Computed values

Formula	Symmetry	System	Theory	Remark	Result
LaSF (lanthanum sulfofluoride)	P4/nmm	-0.5% (001) biaxial strain	LDA	-	harmonic mean of the directional hole effective masses 0.607 m_e; E_strained − E_unstrained 0.467 meV per atom; average in-plane stress (tensile positive) -0.839 GPa
KMg₄As₃	R-3m	at the lattice parameters of KMg₄Sb₃	PBEsol	doubtful: the gap is so narrow that the bands may be inverted	harmonic mean of the directional hole effective masses 0.151 m_e
RbPtO₆I	P-31c	-	OFR2	doubtful	harmonic mean of the directional hole effective masses 5.437 m_e
As2S3	P21/m	on the lattice of Sb2S3	r2SCAN+D3(BJ)	-	harmonic mean of the directional hole effective masses 0.373 m_e; median photon energy of the optical transitions 1.981 eV